Simulation summary

Boltzmann equation in PET-MAD, on a structure that the potential relaxed and DFT didn't gives K₄Cu₂VAsS₈ (P1̄) (temperature: 300) a phonon ⟨Γ/ω⟩ at room temperature (MLIP, BTE) of 9.39 %.
r2SCAN's bands fitted to HSE06's (with spin-orbit coupling) gives ordered Hg₀.₅Zn₀.₅Se (Pna2₁) (temperature: 900, bands: hse06, carriers: electrons, doping: 19) an Eg used (HSE06+SOC) of 0.93 eV.